Calculations on TiRu2MoN4 (space group P-3m1) with SevenNet-0 (machine-learned potential) yield a shear modulus (Hill average) of 44.58 GPa, a Young's modulus (Hill average) of 128.6 GPa, an elastic constant C11 of 429.1 GPa, an elastic constant C12 of 336.6 GPa, an elastic constant C13 of 322.8 GPa and an elastic constant C33 of 538.2 GPa.
Calculations on Sn₂SeTe (space group Pmn2₁, orthorhombic) (same cell size and shape as Ge₂SeTe) with mTASK yield a density of states within about 0.2 eV of the Fermi level of 0.020 states/eV per atom.
With MACE-MPA-0 (machine-learned potential), we obtain for TiFeCoGe (space group F4̄3m, cubic) (same cell size and shape as CrFeCoGe) a bulk modulus of 271 GPa.
With DFT-PBEsol, we obtain for FePtCu (space group Imm2, orthorhombic) (up-up-down magnetic order) a density of states within about 0.4 eV of the Fermi level of 0.885 states/eV per atom, a spin polarisation near the Fermi level of -6.61 %, a largest spin moment on one atom of 2.855 μB and an energy relative to the parallel start of 150.2 meV per Fe atom.